Crystal & Space group & Case & Functional & Remark & Result \\
\hline
Al2 Pt1 & Fm-3m & C1 (fluorite) structure, hydrostatic pressure held at 8 GPa, pulled along [100] with the remaining stresses relaxed to that hydrostatic state, stress and strain zeroed after pressurization & DFT (r2SCAN) & past the first instability in r2SCAN & strain enthalpy at 25% tensile strain 241.1 meV atom⁻¹; strain enthalpy at 27.5% tensile strain 292.2 meV atom⁻¹; strain enthalpy at 30% tensile strain 348.5 meV atom⁻¹; strain enthalpy at 32.5% tensile strain 410.4 meV atom⁻¹; strain enthalpy at 35% tensile strain 477.9 meV atom⁻¹; strain enthalpy at 37.5% tensile strain 550.1 meV atom⁻¹ \\
Al1 Ni1 & Pm-3m & shear plane (110), shear direction [001], isotropic tension held at 2 GPa, remaining stresses relaxed, with the hydrostatically expanded crystal as the stress and strain reference & DFT (r2SCAN) & past the first instability in r2SCAN & strain enthalpy at 21% shear strain 173.8 meV atom⁻¹; strain enthalpy at 24.5% shear strain 220.4 meV atom⁻¹; strain enthalpy at 28% shear strain 266.7 meV atom⁻¹; strain enthalpy at 31.5% shear strain 312.1 meV atom⁻¹ \\
Al3Sc & Pm-3m & L12 structure, under a constant hydrostatic pressure of 4 GPa, in tension along [111], other stresses relaxed, stress and strain counted from the hydrostatic state & DFT (r2SCAN) & - & strain enthalpy at 1% tensile strain 1.1 meV atom⁻¹; strain enthalpy at 2.5% tensile strain 6.8 meV atom⁻¹; strain enthalpy at 5% tensile strain 25.6 meV atom⁻¹; strain enthalpy at 7.5% tensile strain 53.8 meV atom⁻¹; strain enthalpy at 10% tensile strain 89.6 meV atom⁻¹; strain enthalpy at 12.5% tensile strain 131.7 meV atom⁻¹ \\